Computed values

formula  symmetry  system  theory  remark  magnetic moment per atom [μ_B/atom]
PtFe2Mn  I4/mmm, #139  -  PBEsol+SOC  not the ground state  2.2
Co3Cr2VTa6  Immm, #71  -  r2SCAN  doubtful  0.2
CrZnF6  R-3, #148  -  mBJ  -  0.2
nickel(II) orthosilicate spinel  -  -1.6% (110) biaxial strain  PBEsol  -  0.6
MoCu3  Pm-3m  -  PBEsol  not the ground state  0.4
V2HfWS8  Pmm2  on the lattice of V2TiWS8  HSE06+D3(BJ)  -  0.2
FeCo2Sb  I4/mmm  -1.5% biaxial strain in the (001) plane, other dimensions held  PBEsol  -  1.1
Mo2Co3Ni  P-6m2  -  HSE12  -  1.3